{"formula": "CNTaZr", "sg": "#160", "xc": "SevenNet-l3i5 (machine-learned potential)", "E_form [eV per atom]": -1.1}
{"formula": "LuKTe2", "sg": "I4/mcm", "xc": "vdW-DF-C09", "remark": "doubtful: it includes the strain energy of another functional's geometry", "E_form [eV per atom]": -1.2}
{"formula": "GeNiRuSi", "sg": "#31", "xc": "revTPSS", "remark": "doubtful: it includes the strain energy of another functional's geometry", "E_form [eV per atom]": -0.5}
{"formula": "PbZnSeTe", "sg": "P3m1", "xc": "GGA-PBEsol", "E_form [eV per atom]": -0.3}
{"formula": "ordered Hf0.5Ti0.5N", "sg": "#59", "xc": "GGA-PBE", "E_form [eV per atom]": -1.6}
{"formula": "Ni3PdSi4", "sg": "#6", "xc": "r2SCAN meta-GGA", "remark": "doubtful: it includes the strain energy of another functional's geometry", "E_form [eV per atom]": -0.5}
{"formula": "ordered AlAs0.5Sb0.5", "sg": "#160", "xc": "GGA-PBEsol", "E_form [eV per atom]": -0.2}
{"formula": "ordered LiIn0.5Ga0.5O2", "sg": "#12", "xc": "r²SCAN+D3(BJ)-ATM", "E_form [eV per atom]": -2.1}
{"formula": "AuKO", "sg": "#194", "xc": "SevenNet-0 (machine-learned potential)", "E_form [eV per atom]": -0.4}
{"formula": "hexagonal GeSb4Te7", "sg": "P-3m1", "xc": "rev-vdW-DF2", "E_form [eV per atom]": -0.1, "lab value": "formation enthalpy -135.32 kJ/mol (layered tetradymite-like, 298 K, silver-saturated, extrapolated from 455-505 K, EMF of galvanic cells)"}
{"formula": "2H delafossite copper gallium oxide", "xc": "GGA-PBE", "E_form [eV per atom]": -1.3}
{"formula": "CN2Nb2W", "sg": "#187", "xc": "MACE-MPA-0 (machine-learned potential)", "E_form [eV per atom]": -0.5}